| crystal | system | method | remark | result |
|---|---|---|---|---|
| two-atom system of uncharged Cu and Se in free space | lowest electronic state found, classical scattering by the repulsive part of the potential, by centre-of-mass energy | scalar-relativistic Hartree-Fock | not checked against measurements | cross section for momentum transfer at an energy of 100 eV 3.62 Å²; cross section for momentum transfer at an energy of 300 eV 2.32 Å²; cross section for momentum transfer at an energy of 1000 eV 1.30 Å²; cross section for momentum transfer at an energy of 3000 eV 0.662 Å² |
| two-atom system of uncharged N and I in free space | lowest electronic state found, classical scattering by the repulsive part of the potential, by centre-of-mass energy | scalar-relativistic PBE0 | not checked against measurements | cross section for momentum transfer at an energy of 100 eV 3.15 Å²; cross section for momentum transfer at an energy of 300 eV 1.82 Å²; cross section for momentum transfer at an energy of 1000 eV 0.866 Å²; cross section for momentum transfer at an energy of 3000 eV 0.384 Å² |
| an isolated pair of neutral S and Bi atoms | lowest electronic state found, classical scattering by the repulsive part of the potential, by centre-of-mass energy | scalar-relativistic MP2 | not checked against measurements | cross section for momentum transfer at an energy of 100 eV 4.66 Å²; cross section for momentum transfer at an energy of 300 eV 2.83 Å²; cross section for momentum transfer at an energy of 1000 eV 1.51 Å² |
| two-atom system of uncharged Nb and Hg in free space | lowest electronic state found, classical scattering by the repulsive part of the potential, by centre-of-mass energy | scalar-relativistic CCSD(T) | not checked against measurements | cross section for momentum transfer at an energy of 100 eV 5.45 Å²; cross section for momentum transfer at an energy of 300 eV 3.50 Å² |
| two-atom system of uncharged Rb and Sn in free space | lowest electronic state found, classical scattering by the repulsive part of the potential, by centre-of-mass energy | scalar-relativistic ωB97M-V | not checked against measurements | cross section for momentum transfer at an energy of 100 eV 5.37 Å²; cross section for momentum transfer at an energy of 300 eV 3.27 Å²; cross section for momentum transfer at an energy of 1000 eV 1.81 Å²; cross section for momentum transfer at an energy of 3000 eV 0.949 Å² |
| two-atom system of uncharged Cr and Se in free space | lowest electronic state found, classical scattering by the repulsive part of the potential, by centre-of-mass energy | scalar-relativistic ωB97M-V | not checked against measurements | cross section for momentum transfer at an energy of 100 eV 3.83 Å²; cross section for momentum transfer at an energy of 300 eV 2.36 Å²; cross section for momentum transfer at an energy of 1000 eV 1.21 Å²; cross section for momentum transfer at an energy of 3000 eV 0.601 Å² |
| two-atom system of uncharged Zn and Se in free space | lowest electronic state found, classical scattering by the repulsive part of the potential, by centre-of-mass energy | scalar-relativistic CCSD(T) | not checked against measurements | cross section for momentum transfer at an energy of 100 eV 3.68 Å²; cross section for momentum transfer at an energy of 300 eV 2.34 Å²; cross section for momentum transfer at an energy of 1000 eV 1.33 Å²; cross section for momentum transfer at an energy of 3000 eV 0.679 Å² |
| two-atom system of uncharged Ne and Ba in free space | lowest electronic state found, classical scattering by the repulsive part of the potential, by centre-of-mass energy | scalar-relativistic MP2 | not checked against measurements; the basis may hold a barely bound electron too tightly | cross section for momentum transfer at an energy of 3000 eV 0.499 Å² |
| two-atom system of uncharged Na and Rb in free space | lowest electronic state found, classical scattering by the repulsive part of the potential, by centre-of-mass energy | scalar-relativistic Hartree-Fock | not checked against measurements | cross section for momentum transfer at an energy of 100 eV 3.48 Å²; cross section for momentum transfer at an energy of 300 eV 1.89 Å²; cross section for momentum transfer at an energy of 1000 eV 0.928 Å²; cross section for momentum transfer at an energy of 3000 eV 0.417 Å² |
| an isolated pair of neutral Ni and Pb atoms | lowest electronic state found, classical scattering by the repulsive part of the potential, by centre-of-mass energy | scalar-relativistic PBE0 | not checked against measurements | cross section for momentum transfer at an energy of 100 eV 4.69 Å²; cross section for momentum transfer at an energy of 300 eV 3.03 Å²; cross section for momentum transfer at an energy of 1000 eV 1.70 Å²; cross section for momentum transfer at an energy of 3000 eV 0.943 Å² |
| two-atom system of uncharged Ba and Bi in free space | lowest electronic state found, classical scattering by the repulsive part of the potential, by centre-of-mass energy | scalar-relativistic LDA | not checked against measurements | cross section for momentum transfer at an energy of 100 eV 6.66 Å²; cross section for momentum transfer at an energy of 300 eV 4.21 Å²; cross section for momentum transfer at an energy of 1000 eV 2.40 Å²; cross section for momentum transfer at an energy of 3000 eV 1.33 Å² |
| single gas-phase pair of neutral Br atoms | lowest electronic state found, classical scattering by the repulsive part of the potential, by centre-of-mass energy | scalar-relativistic MP2 | not checked against measurements | cross section for momentum transfer at an energy of 100 eV 4.47 Å²; cross section for momentum transfer at an energy of 300 eV 2.73 Å²; cross section for momentum transfer at an energy of 1000 eV 1.45 Å² |
| an isolated pair of neutral H and Lu atoms | lowest electronic state found, classical scattering by the repulsive part of the potential, by centre-of-mass energy | scalar-relativistic LDA | not checked against measurements | cross section for momentum transfer at an energy of 100 eV 1.15 Å²; cross section for momentum transfer at an energy of 300 eV 0.563 Å²; cross section for momentum transfer at an energy of 1000 eV 0.220 Å²; cross section for momentum transfer at an energy of 3000 eV 0.0815 Å² |
| two-atom system of uncharged C and Sn in free space | lowest electronic state found, classical scattering by the repulsive part of the potential, by centre-of-mass energy | scalar-relativistic LDA | not checked against measurements | cross section for momentum transfer at an energy of 100 eV 2.67 Å²; cross section for momentum transfer at an energy of 300 eV 1.55 Å²; cross section for momentum transfer at an energy of 1000 eV 0.755 Å²; cross section for momentum transfer at an energy of 3000 eV 0.329 Å² |
| two-atom system of uncharged Ca and Sc in free space | lowest electronic state found, classical scattering by the repulsive part of the potential, by centre-of-mass energy | scalar-relativistic PBE0 | not checked against measurements | cross section for momentum transfer at an energy of 100 eV 3.49 Å²; cross section for momentum transfer at an energy of 300 eV 1.97 Å²; cross section for momentum transfer at an energy of 1000 eV 0.963 Å²; cross section for momentum transfer at an energy of 3000 eV 0.436 Å² |
| two-atom system of uncharged F and Mg in free space | lowest electronic state found, classical scattering by the repulsive part of the potential, by centre-of-mass energy | scalar-relativistic LDA | not checked against measurements | cross section for momentum transfer at an energy of 100 eV 2.06 Å²; cross section for momentum transfer at an energy of 300 eV 1.01 Å²; cross section for momentum transfer at an energy of 1000 eV 0.428 Å²; cross section for momentum transfer at an energy of 3000 eV 0.168 Å² |
| two-atom system of uncharged Tc and Hg in free space | lowest electronic state found, classical scattering by the repulsive part of the potential, by centre-of-mass energy | scalar-relativistic MP2 | not checked against measurements | cross section for momentum transfer at an energy of 100 eV 5.48 Å² |
| two-atom system of uncharged Mn and Mo in free space | lowest electronic state found, classical scattering by the repulsive part of the potential, by centre-of-mass energy | scalar-relativistic ωB97M-V | not checked against measurements | cross section for momentum transfer at an energy of 100 eV 3.50 Å²; cross section for momentum transfer at an energy of 300 eV 2.31 Å²; cross section for momentum transfer at an energy of 1000 eV 1.34 Å²; cross section for momentum transfer at an energy of 3000 eV 0.704 Å² |
| an isolated pair of neutral Ne and In atoms | lowest electronic state found, classical scattering by the repulsive part of the potential, by centre-of-mass energy | scalar-relativistic MP2 | not checked against measurements | cross section for momentum transfer at an energy of 100 eV 3.46 Å²; cross section for momentum transfer at an energy of 300 eV 2.03 Å²; cross section for momentum transfer at an energy of 1000 eV 0.994 Å²; cross section for momentum transfer at an energy of 3000 eV 0.466 Å² |
| an isolated pair of neutral Sb and W atoms | lowest electronic state found, classical scattering by the repulsive part of the potential, by centre-of-mass energy | scalar-relativistic ωB97M-V | not checked against measurements | cross section for momentum transfer at an energy of 100 eV 5.69 Å²; cross section for momentum transfer at an energy of 300 eV 3.66 Å²; cross section for momentum transfer at an energy of 1000 eV 2.09 Å²; cross section for momentum transfer at an energy of 3000 eV 1.18 Å² |
| two-atom system of uncharged Si and Tl in free space | lowest electronic state found, classical scattering by the repulsive part of the potential, by centre-of-mass energy | scalar-relativistic Hartree-Fock | not checked against measurements | cross section for momentum transfer at an energy of 100 eV 4.23 Å²; cross section for momentum transfer at an energy of 300 eV 2.61 Å²; cross section for momentum transfer at an energy of 1000 eV 1.38 Å²; cross section for momentum transfer at an energy of 3000 eV 0.689 Å² |
| an isolated pair of neutral La and Hg atoms | lowest electronic state found, classical scattering by the repulsive part of the potential, by centre-of-mass energy | scalar-relativistic ωB97M-V | not checked against measurements | cross section for momentum transfer at an energy of 100 eV 5.99 Å²; cross section for momentum transfer at an energy of 300 eV 3.92 Å²; cross section for momentum transfer at an energy of 1000 eV 2.31 Å²; cross section for momentum transfer at an energy of 3000 eV 1.30 Å² |
| two-atom system of uncharged Fe and Tc in free space | lowest electronic state found, classical scattering by the repulsive part of the potential, by centre-of-mass energy | scalar-relativistic ωB97M-V | not checked against measurements | cross section for momentum transfer at an energy of 100 eV 3.55 Å²; cross section for momentum transfer at an energy of 300 eV 2.33 Å²; cross section for momentum transfer at an energy of 1000 eV 1.35 Å²; cross section for momentum transfer at an energy of 3000 eV 0.722 Å² |
| an isolated pair of neutral Na and K atoms | lowest electronic state found, classical scattering by the repulsive part of the potential, by centre-of-mass energy | scalar-relativistic ωB97M-V | not checked against measurements | cross section for momentum transfer at an energy of 100 eV 2.93 Å²; cross section for momentum transfer at an energy of 300 eV 1.49 Å²; cross section for momentum transfer at an energy of 1000 eV 0.683 Å²; cross section for momentum transfer at an energy of 3000 eV 0.277 Å² |